DFT results

Formula, Symmetry, Method, Result
HgMg3Rb2F12, "R-3m, no. 166", r2SCAN meta-GGA, zz component of the Rb electric-field-gradient tensor in its principal axis system 1.29 ×10²¹ V/m²; η_Q(Rb) 0.00; magnitude of the Rb quadrupole coupling constant 4.15 MHz; highest-frequency Rb NQR line 2.08 MHz; zz component of the Mg electric-field-gradient tensor in its principal axis system 2.57 ×10²¹ V/m²; η_Q(Mg) 0.25
AuNiBa3, "C2/m, no. 12", r2SCAN+rVV10, Ni-site μ_spin magnitude (incl. SOC) 0.27 μ_B